Calculated properties

formula	symmetry	system	theory	result
Hf2 Pt1 V3	R-3m	point defect Zn_Pt, on 1 of 4 sublattice sites	MACE-MPA-0 (machine-learned potential)	substitution energy 1.89 eV
K2 S7 Se1 Si2 Y2	P1	-	HSE06 hybrid DFT	calculated Eg 3.69 eV